| crystal | space group | theory | result |
|---|---|---|---|
| Rb3TaTe5 | P63/m | r2SCAN meta-GGA | theoretical density 5.26 g/cm³; energy relative to the most stable decomposition products 48 meV per atom; cohesive energy Ec 3.25 eV atom⁻¹; DOS at EF 0.50 per eV per atom |
| CrPSe3 | C2/m | GGA-PBE | theoretical density 4.19 g/cm³; energy relative to the most stable decomposition products 56 meV per atom; cohesive energy Ec 3.37 eV atom⁻¹; DOS at EF 0.30 per eV per atom |
| K2Ba2OTe2 | I4/mmm | r2SCAN meta-GGA | theoretical density 4.34 g/cm³; energy relative to the most stable decomposition products 87 meV per atom; cohesive energy Ec 3.74 eV atom⁻¹ |
| La2GeI2 | Pmc21 | r2SCAN+rVV10 | theoretical density 5.74 g/cm³; energy relative to the most stable decomposition products 165 meV per atom; cohesive energy Ec 4.41 eV atom⁻¹; DOS at EF 0.06 per eV per atom |